First-principles data

| compound | symmetry | case | method | result | observed |
|---|---|---|---|---|---|
| monoclinic InSe | C2/m | - | GW (G0W0@PBE) | computed minimum direct band gap 1.525 eV | InSe (rhombohedral, R3m): smallest direct gap = 1.35 eV |
| V-Al compound V2Al | P42/mnm | -3.6% (001) biaxial strain | PBE | average volume per atom 13.4 Å³ per atom | - |
| Fe-Pt-Co compound Fe2PtCo | Pmmm | - | PBE | density of electronic states g(E) within roughly 0.2 eV on either side of the Fermi level 1.049 states/eV per atom; mean Fermi speed 2.998 10⁵ m/s; spin polarization around the Fermi energy -55.15 %; maximum spin magnetic moment on a single atom 2.699 Bohr magnetons | - |
| cuprite (Cu2O) | - | +3% (111) biaxial strain, out-of-plane dimension fixed | rigid-ion Morse (force field) | energy relative to the unstrained structure 15.68 meV atom⁻¹; mean in-plane stress σ_∥ (positive = tensile) 5.964 GPa | - |
| CdZnS2 | R-3m | - | SevenNet-0 (machine-learned potential) | heat of formation -0.50 eV/atom | - |
| Co-Ni-Pd compound CoNi2Pd2 | R3m | - | EAM (force field) | elastic constant C44 46.81 GPa; Poisson's ratio from the Hill-averaged bulk and shear moduli 0.348; polycrystalline longitudinal elastic wave velocity v_l 4.751 km s⁻¹; aggregate shear-wave velocity V_S 2.293 km s⁻¹; θ_D^el 327.9 K | - |
| magnesium tantalum niobium oxide (MgTaNbO6) | P-421m | -1.2% (001) biaxial strain | PBE0@PBE | computed band gap 5.13 eV | - |
| chalcopyrite AgAlTe2 | - | under uniaxial strain of -1.5% in the [100] direction | PBE+D3 | computed minimum direct band gap 1.312 eV | unstrained AgAlTe2 (chalcopyrite, I-42d): band gap = 2.27 eV (direct) |